Calculated properties

Within DFT-HSE06, N<sub>O</sub>–Ge<sub>Si</sub> in quartz (silicon dioxide) [P3<sub>2</sub>21] (charge +1, spin 1, about C1 symmetry, nucleus: O with 2 Si at 1.58 to 1.64 Å, 2.67 Å from the atom with the most spin) is found to have a ¹⁷O A-tensor eigenvalue of smallest magnitude of 1.59 MHz, an intermediate-magnitude principal value of the ¹⁷O hyperfine tensor of 2.50 MHz, a ¹⁷O A-tensor eigenvalue of largest magnitude of -5.67 MHz and a core-polarization contribution to the ¹⁷O isotropic hyperfine coupling constant of 2.24 MHz.